Simulation summary

MACE-MPA-0 (machine-learned potential) predicts that Ti4N2PSe (P-6m2) has a formation energy of -1.41 eV/atom.

PBEsol gives K2SiCl6 (Fm-3m) a VRH Poisson's ratio of 0.267, a polycrystalline longitudinal elastic wave velocity vl of 3.374 km s⁻¹, a transverse sound velocity vt of the polycrystalline aggregate of 1.902 km s⁻¹ and a ΘD (elastic) of 216.7 K.

LAK predicts that ordered Cd0.5Zn0.5Se0.5Te0.5 (P3m1) (remark: doubtful: it includes the strain energy of another functional's geometry) has a formation energy of -0.68 eV/atom.

MS-B86bl gives TiIr6Rh (Fm-3m) a formation energy of -0.38 eV/atom.

LDA gives AsAuKRb (P2_1/m) a formation energy of -0.54 eV/atom.

AM05 predicts that AsB7N2P4 (R3m) (remark: doubtful) has a me* of 0.34 m_e.

r2SCAN predicts that Pd3PtSr2 (R-3m) (biaxial ε∥ = -1.6%, (10-10) plane) (remark: without LO-TO splitting) has a highest-frequency Γ mode without LO–TO splitting of 221 cm^-1.

PET-OMat-S (machine-learned potential) gives AsS2Y3 (P-3m1) a formation energy of -1.89 eV/atom.

HSE12s gives Ge2IrSr (R-3m) (+2.25% (0001) biaxial strain, out-of-plane dimension fixed) a lowest optical phonon frequency at Γ (imaginary shown as negative) of 17.03 cm^-1.

HISS gives FrNa2TaO4 (I-42m) a C33 of 54.52 GPa, a C44 of 15.02 GPa, a VRH Poisson's ratio of 0.302, a polycrystalline longitudinal elastic wave velocity vl of 3.390 km s⁻¹, a transverse sound velocity vt of the polycrystalline aggregate of 1.806 km s⁻¹ and a ΘD (elastic) of 227.1 K.

PET-OMAD-S (machine-learned potential) predicts that HfNNb (Cmmm) has a lowest optical phonon frequency at Γ (imaginary shown as negative) of -87.58 cm^-1.

r2SCAN predicts that W2Mo (P4/mmm) has a room-temperature resistivity of 5.9 uOhm cm.

PET-OMat-S+D3(BJ) (machine-learned potential) predicts that Mg2S2Sc2Se3 (P-3m1) has a formation energy of -1.43 eV/atom.

r²SCAN+rVV10 predicts that galena (PbS) (Fm-3m) (uniaxial strain ∥ [110]: +3%) has a calculated Eg^dir of 0.562 eV. Measurements on unstrained PbS (rocksalt, Fm-3m) find a smallest direct gap of 0.41 eV (300 K, direct).

HSE06 gives ordered Sr0.5Ca0.5RuGe (P4mm) a DOS within ~0.4 eV of EF of 0.238 states/eV per atom.

HSE06 gives ordered Ba0.5Ca0.5ZnCd (P-3m1) a formation energy of -0.28 eV/atom.